[DFT (r2SCAN)] BaCuGe in Pnma, orthorhombic: interband ε2 (3 eV) = 9.2, interband ε2 (5 eV) = 5.6